Task: estimate the rev-vdW-DF2 result for the reaction Hf(NH2)Cl4* → Hf(HCl)(NH)Cl3* on Hf/N-terminated HfN(100) (remark: this method missed its lab check; no saddle was found on the path).
Answer: energy of the proposed path's top above the adsorbed reactant 1.83 eV

Task: estimate the ωB97X-D3(BJ) result for the Nb(CH₃O)₂Cl₃ + CH₃OH → Nb(CH₃O)₃Cl₂ + HCl TS (protolysis, gas phase) (singlet-state reaction).
Answer: magnitude of the imaginary frequency 288 cm-1 and total Hirshfeld charge on the first reactant's atoms 0.05 e

Task: estimate the DFT-PBEsol result for the band of the Hf-Cl stretch of Cl bonded to Hf and Ti (2 modes per cell) at the reacting site after the step HfCl4 → HfCl3* + Cl* on bare TiN(100) surface (lateral cell size 1.2 nm²) (remark: such values missed their lab check in r2SCAN+rVV10; the product may have lower forms; less sure, as it couples to atoms that were held).
Answer: harmonic wavenumber (intensity-weighted mean) 343 cm-1

Q: What does rev-vdW-DF2 give for the transition state for diffusion of N into the stepped Ir(211) surface (the most weakly bound atom of an adsorbed layer of 5.5 N atoms/nm² (4 per cell), with the others left on the surface, between its most stable site on the surface and that up to 2.15 Å deep)?
A: The vibrational frequency of N in the fixed host (lower of two modes across the path) is 471 cm⁻¹ and the vibrational frequency of N in the fixed host (higher of two modes across the path) is 762 cm⁻¹.

Task: estimate the r²SCAN+rVV10 result for HfO₂ in the monoclinic P21/c phase, Y substituting on 6.25% of cation sites and H on 3.12% of anion sites (zero stress, one Hf₃₀Y₂O₆₂H₂ special quasirandom structure (SQS)) (remark: not checked against measurements).
Answer: shortest edge of the pseudocubic cell 5.115 Å, middle edge of the pseudocubic cell 5.182 Å and longest edge of the pseudocubic cell 5.288 Å

Q: What does r²SCAN+rVV10 give for InMe3 adsorbed on graphite(0001) (molecular adsorption, coverage 0.77 nm⁻²)?
A: The net Bader charge on the adsorbate is 0.00 e and the work function change on adsorption is 0.14 eV.

Task: estimate the r²SCAN+rVV10 result for the etch step *OH + *OH → *O + H2O(g) (H2O forming from OH and a neighbouring OH; once the site has reacted with 2 HF) on clean bixbyite In₂O₃(111) surface (periodic slab with a lateral area of 1.78 nm²) (remark: not checked against measurements; the initial surface may have a lower form; the product is barely a minimum).
Answer: reverse barrier (from the adsorbed products) 0.01 eV

Task: estimate the rev-vdW-DF2 result for the reaction Rh(EtCp)(cod)* → Rh(EtCp)* + cod* on Rh(211) (cod: 1,5-cyclooctadiene) (remark: the barrier may be far too high, as the path may not begin at the reactant's lowest pose; DFT didn't follow the whole path).
Answer: Rh-C distance in the transition state (breaking bond) 2.22 Å, magnitude of the transition state's imaginary frequency (rigid slab) 14 cm-1, net Bader charge on the adsorbate in the transition state -0.20 e and zero-point correction to the forward barrier -0.03 eV

Q: What does harmonic transition-state theory on r²SCAN+rVV10//rev-vdW-DF2 give for the dissociation of adsorbed CH₃CHI into adsorbed CH₂CHI and H on Pt(111) (remark: the same calculation in rev-vdW-DF2 missed its lab check on barriers)?
A: The log10 of the forward rate constant in s⁻¹ (200 °C) is 3.8, the log10 of the forward rate constant in s⁻¹ (300 °C) is 5.4, the log10 of the forward rate constant in s⁻¹ (400 °C) is 6.5 and the log10 of the backward rate constant in s⁻¹ (300 °C, per site at unit coverages) is 3.5.

Q: What does RPBE on r²SCAN geometries give for niobium in place of an molybdenum atom in amorphous MoN (sample mean, one value per site) (remark: not checked against measurements; a learned potential made the glass)?
A: The substitution energy (against bulk Nb and bulk Mo) is -1.06 eV.

Task: estimate the DFT-HSE06 result for a C atom (bonded to 3 Si at 1.75 to 1.78 Å; 2.9 Å from the defect's centre; 1.0 Å into the 4H-SiC from the interface) at a C vacancy (charge 0; 2.2 Å into the 4H-SiC from the interface) in a stack of SiO2 on 4H-SiC(11-20) (remark: one small model of the interface; atoms move off their sites).
Answer: intrinsic-atomic-orbital (IAO) charge of C (ground state) -1.25 e

Task: estimate the HSE06-D3(BJ)//r²SCAN+rVV10 result for the etch step (*Si)2(*SiH)SiH + F2(g) → (*Si)(*SiH)SiHF + *SiF (F2 breaking the Si-Si back bond; biaxially strained by -2%) on H-Si(100) surface (2×1, 1 H on each dimer atom) (periodic slab with a lateral area of 1.14 nm²) (remark: not checked against measurements).
Answer: reaction energy (from the separated reactants to the product) -6.54 eV

Task: estimate the RPBE on r²SCAN geometries result for the O PKA in disilicon dinitride oxide (Si₂N₂O) (sinoite structure, c < b < a, PKA bonded to 2 Si, 200-atom supercell, 0 K, recoil along [-0.18 0.26 1], 61° from the direction to a bonded neighbor, impact parameter 1.3 Å with the N atom 2.5 Å ahead, single trajectory, PKA energy 18.8 eV) (remark: not checked against measurements).
Answer: energy stored in the relaxed damage 7.21 eV

Task: estimate the HSE06 on r²SCAN geometries result for an In atom (bonded to 5 O; 3.31 Å from the defect) at an O vacancy holding two H (charge 0; as two H on metals; the missing O was bonded to 2 In and 1 Zn; nearest metals Zn at 1.9 Å, In at 2.2 Å, In at 2.4 Å, Zn at 3.2 Å and In at 3.4 Å) in amorphous In-Zn-O with In:Zn = 5:1 (remark: such values missed their lab check, which had only other elements; a learned potential made the glass; the structure isn't a minimum in HSE06; the sign means little, as η is near 1).
Answer: quadrupole coupling C_Q of ¹¹⁵In -205 MHz

Q: What does DFT-PBEsol give for the band of the Si-O stretch of OH bonded to Si (mixed with the bend of OH bonded to Si; motion of the slab's own bonds; 10 modes per cell) at the reacting site before the step O-H* + RuCpEt(CO)2 → O-Ru(C5H5)(CO)2* + C2H6 on α-cristobalite SiO2(101) with 4.9 single silanols per nm² (1.6 nm² cell) (remark: not checked against measurements; rough, from few k-points)?
A: The infrared intensity (per cell, summed over both in-plane directions) is 1200 km/mol.

Q: What does ωB97M-V//ωB97X-D3(BJ) give for the oxidative addition reaction IrCl₃ + Si₂H₆ → Ir(SiH₃)₂Cl₃ in the gas phase (remark: this method missed its lab check on transition metals' reaction enthalpies; a species has a lower, rearranged form; strong spin-orbit coupling is left out)?
A: The reaction enthalpy at 298 K is -175.3 kJ/mol, the Gibbs energy of reaction at 100 °C and 1 bar is -106.9 kJ/mol, the Gibbs energy of reaction at 200 °C and 1 bar is -88.4 kJ/mol, the Gibbs energy of reaction at 300 °C and 1 bar is -70.0 kJ/mol and the Gibbs energy of reaction at 400 °C and 1 bar is -51.8 kJ/mol.

Task: estimate the DFT-HSE06 result for the chlorine–vacancy complex (Cl_Te–Va_Cd) in zinc-blende cadmium telluride (space group F4̄3m) (most stable configuration of each charge state) (remark: not checked against measurements).
Answer: change in formation energy at a hydrostatic volume change of -1.5% (charge -1, Fermi level at the valence band top) -117 meV, change in formation energy at a hydrostatic volume change of +1.5% (charge -1, Fermi level at the valence band top) 94 meV, change in formation energy at -2% biaxial strain in the (001) plane in the most favourable orientation (charge -1, Fermi level at the valence band top) -179 meV, change in formation energy at +2% biaxial strain in the (001) plane in the most favourable orientation (charge -1, Fermi level at the valence band top) -16 meV, change in formation energy at -1% strain under uniaxial stress along [110] in the most favourable orientation (charge -1, Fermi level at the valence band top) -75 meV and change in formation energy at +1% strain under uniaxial stress along [110] in the most favourable orientation (charge -1, Fermi level at the valence band top) -10 meV

Task: estimate the RPBE//r²SCAN+rVV10 result for the reaction Y* + 3 F* + 3 SiI4(g) → Y vacancy + YI3(g) + 3 SiFI3(g) at a top Y atom (originally bonded to 8 F) on (010) YF₃ (lateral cell area of 1.66 nm²) (remark: r2SCAN+rVV10 missed its lab check on which materials etch).
Answer: overall reaction energy per atom removed 2.54 eV

Q: What does r²SCAN-D4/SMD//B3LYP-D4 give for Ge(SiH₃)₃-H + NH₂O⁻ (aqueous Ge-H cleavage, SiGe cluster model) (plus 3 explicit H2O, etchant conc. 1 M, proceeding associatively) (remark: this method missed its lab check; ωB97M-V's barriers for Ge and SiGe are far above those from measured etch rates)?
A: The Gibbs energy barrier at 25 °C (largest rise from the reactants or any minimum reached first) is 115.8 kJ/mol and the log10 of the Eyring rate per bond in s⁻¹ (25 °C, 1 mol/L of etchant) is -7.5.

Q: What does ωB97M-V on a saddle from the learned potential OrbMol-v2 give for the gas-phase protolysis Rh(C2H4)2(acac) + HI → Rh(C2H4)2I + Hacac (Hacac: acetylacetone (enol), acac: acetylacetonate) (remark: not checked against measurements; DFT didn't confirm this saddle)?
A: The transition-state electronic energy relative to the separated reactants (singlet path) is 9.1 kJ/mol.

Task: estimate the DFT-r2SCAN result for a Zn atom (neighbours O at 1.93, 2.01 and 2.06 Å; H at 1.89 Å; nearest metal In at 2.79 Å; 1.77 Å from the defect) at an O vacancy holding one H (charge 0; as H on metal; the missing O was bonded to 3 In and 1 Zn; nearest metals Zn at 1.8 Å, In at 1.9 Å, In at 2.3 Å, In at 2.3 Å and Ga at 3.5 Å) in amorphous InGaZnO₄ (a-InGaZnO₄) (remark: a learned potential made the glass; it may ionize in a larger cell; this form is never the stable one in HSE06).
Answer: net s spin on the atom (in its PAW sphere) 0.023 electrons, net p spin on the atom (in its PAW sphere) 0.019 electrons and net d spin on the atom (in its PAW sphere) 0.013 electrons

Task: estimate the PBE0-D3(BJ) on r²SCAN+rVV10 geometries result for the reaction Sn-O + H2 → Sn-H + H-O of one molecule with one Sn-O bond in non-crystalline ZnSnO₃ (at the bond with the lowest TS energy found) (remark: barely checked against measurements; a learned potential made the glass; probably about 0.2 eV too low, to judge by coupled cluster on molecules; the search is unsure in glasses with a metal; reducing the cations instead may be far more favourable; the molecule may have easier ways to react; the attacked bond doesn't fully break; a higher saddle may lie on the way).
Answer: activation barrier (from the molecule's lowest state beside the bond) 0.57 eV

Q: What does r²SCAN ΔSCF on HSE06 geometries give for an O atom (bonded to 2 Hf at 1.92 to 1.93 Å with an angle of 135°; 1.2 Å from the defect's centre; 2.5 Å into the amorphous HfSiO4 from the interface) at an O vacancy (charge 0; 2.8 Å into the amorphous HfSiO4 from the interface) in a stack of HfSiO₄/Si(001) interface (remark: atoms' shifts narrowly missed their lab check; one small model of the interface; includes a wider rearrangement of the stack; atoms move off their sites)?
A: The core-level O 1s binding-energy shift (relative to the mean line inside the amorphous HfSiO4 without the defect) is -1.23 eV.

Task: estimate the r²SCAN with semicore states result for a Ga atom (bonded to 4 O at 1.81 to 1.95 Å) in a-In–Ga–Zn–O with cation ratio In:Ga:Zn = 3:1:1 (non-defective cell, melt-quench realization 6) (remark: such values missed their lab check; a learned potential made the glass).
Answer: quadrupole coupling C_Q of ⁷¹Ga 24.8 MHz

Q: What does r²SCAN+rVV10//rev-vdW-DF2 give for the reaction SiBr₃CH₃* → SiBr₂CH₃* + Br* on Si-terminated ZrSi₂(021) (axes c < a < b) (remark: not checked against measurements)?
A: The reaction energy (each species adsorbed separately) is -1.86 eV.

Task: estimate the DFT-r2SCAN result for planar-constrained hexagonal h-GaN with 16.7% of the cations replaced by Zn and 16.7% by Ti (+2% biaxial strain relative to the wurtzite phase's (0001) plane, one Ga₃₂Zn₈Ti₈N₄₈ SQS cell) (remark: not checked against measurements).
Answer: energy relative to the wurtzite film 316.1 meV per formula unit

Q: What does DFT-r2SCAN give for Co at the Σ5 (001) twist boundary in face-centred cubic Cu (Cu substitutional site, 2.8 Å off the boundary plane, 1 solute/0.64 nm²) (remark: this method missed its lab check)?
A: The segregation energy from a substitutional site in bulk Cu (negative if bound) is 0.00 eV.

Task: estimate the PBEsol on HSE06 geometries result for Al on Ga's site next to Li on Ga's site in beta-Ga2O3 (space group C2/m) (charge -1, spin 1/2, on the Ga site with 4 O at a mean 1.84 Å and the Ga site with 6 O at a mean 2.00 Å, about C1 symmetry, nucleus: Ga with 6 O at 1.84 to 2.15 Å, 4.28 Å from the atom with the most spin).
Answer: quadrupole coupling eQVzz/h of ⁶⁹Ga -25.8 MHz and net spin on the atom (in its Voronoi cell) 0.000 electrons

Task: estimate the rev-vdW-DF2 result for substitutional Ru at the Ti site 1.8 Å below the Si-terminated C54-TiSi₂(111) surface (axis convention a < b < c) (remark: the clean surface is partly reconstructed).
Answer: distance from Ru to the nearest Ti 3.06 Å

Q: What does HSE06-D3(BJ)//r²SCAN+rVV10 give for the etch step *Al + *OH + HI(g) → *Al-I + H2O(g) (HI turning OH into H2O) on (0001) surface of AlN with 3/4 of the first-layer aluminum atoms bonded to OH and 1/4 to H₂O (periodic slab with a lateral area of 1.00 nm²) (remark: not checked against measurements; other bonds change too; the polar slab has an unscreened field; the surface is metastable, as it has a lower form)?
A: The reaction energy (from the separated reactants to the separated products) is -0.39 eV.

Q: What does ωB97M-V//ωB97X-D3(BJ) give for the reactant complex (RC) of the protolysis In(CH₃)₂Cl(g) + HCl(g) → In(CH₃)Cl₂(g) + CH₄(g) (S = 0) (remark: not checked against measurements)?
A: The enthalpy at 298 K relative to the separated reactants is -30.7 kJ/mol.

Task: estimate the DFT-r2SCAN result for the 60 Zn atoms in amorphous Ga-Zn oxide (Ga:Zn = 1:5) (defect-free, quenched sample 4) (remark: not checked against measurements; a learned potential made the glass).
Answer: standard deviation over atoms of the initial-state Zn 1s shift 0.31 eV, lowest initial-state Zn 1s binding-energy shift (relative to their mean) -0.61 eV and highest initial-state Zn 1s binding-energy shift (relative to their mean) 0.68 eV